DFT results

initially clean Mo(110) with 4.8 N atoms added per nm², recoil ejection of N from the surface, momentum imparted along the outward normal to the topmost atom, N, held to the surface by 3 N-Mo bonds, 0.84 nm² surface cell at 0 K / r²SCAN / ⟨d(N-Mo)⟩ to the surface before the kick 1.98 angstrom / net Bader charge of the kicked nitrogen atom prior to recoil -1.11 e / average QTAIM charge of the Mo atoms directly bonded to it before the impulse 0.53 e